formula  space group  system  theory  remark  result  experimental value
Ti2AgAl3  Cmmm  -0.75% biaxial strain in the (010) plane  TPSS  -  density of states N(E) averaged over approximately EF ± 0.2 eV 0.489 states/eV per atom  -
zinc-blende CdTe  F-43m  -  RS-DDH  -  calculated band gap 1.30 eV  band gap = 1.56 eV (bulk)
orthorhombic Co2 In3 Mn1  Cmmm, orthorhombic  -  LDA  -  calculated band gap 0.00 eV  -
ZnTe  F-43m  +4.5% shear strain between [110] and [001]  GW (G₀W₀@PBEsol)  -  calculated minimum direct band gap 1.964 eV  unstrained ZnTe (zinc blende, F-43m): band gap = 2.25 eV
tetragonal Ru1 Si2 Ti2  P4/mbm, tetragonal  -  LDA  doubtful: it includes the strain energy of another functional's geometry  ΔEf -0.85 eV per atom  -
4H-silver  -  (0001) biaxial strain, ε∥ = +2%, ε⊥ = 0  GFN1-xTB (tight binding)  -  minimum optical phonon frequency ω_min at the Γ point (imaginary modes negative) 45.19 1/cm  -
monoclinic Al1 In1 N4 Sc2  C2/m, monoclinic  -  G0W0+BSE  -  refractive index at 589 nm including excitonic effects 2.847  -
tetragonal Co1 Eu1 Mo1 P2  I-4m2, tetragonal  fixed EuFeCoP2 cell  PBEsol+SOC  -  total magnetic moment per atom 1.37 Bohr magnetons per atom  -